{"formula": "alpha-cristobalite SiO2 (101) surface carrying 4.9 × 10¹⁴ single silanols/cm²", "case": "band of the O-H stretch of OH bonded to Si (one mode per cell) at the reacting site after the step O-HfCl3* + glycol → O-HfCl2(OCH2CH2OH)* + HCl (earlier: HfCl4 binds at O-H and loses Cl as HCl), in-plane cell area of 1.6 nm²", "xc": "r²SCAN+rVV10", "remark": "not checked against measurements; the product may have lower forms", "IR intensity per cell with the field normal to the surface [km/mol]": 6.7}
{"formula": "Si(001)-2×1 with all other surface sites capped by H", "case": "band of the Si-Cl stretch of Cl bonded to Si (one mode per cell) at the reacting site before the step Cl* + H* → HCl(g) (with both atoms from the first of two neighbouring top atoms that aren't dimerised (SiH-Cl and GeH-H); each site atom also has an outer H), in-plane cell area of 2.4 nm²", "xc": "rev-vdW-DF2", "remark": "not checked against measurements", "IR intensity per cell with the field normal to the surface [km/mol]": 22}